With DFT-r2SCAN, we obtain for Se_S (site 3 of 4) in Ca₂GeS₄ in P2₁, monoclinic (substitution level 1/16) a calculated widest gap near the Fermi level of 2.713 eV and a calculated gap between filled and empty levels of 2.713 eV.

With DFT-PBEsol, we obtain for neptunium dodecaboride in Fm3̄m, cubic (remark: doubtful) a density of states within about 0.4 eV of the Fermi level of 0.393 states/eV per atom.

With WC, we obtain for In6O in R-3m (remark: doubtful) a density of states within about 0.4 eV of the Fermi level of 0.378 states/eV per atom.

With PET-MAD-S 1.6 (machine-learned potential), we obtain for V₃W₃N₄ in P4mm, tetragonal a formation energy of -0.75 eV per atom.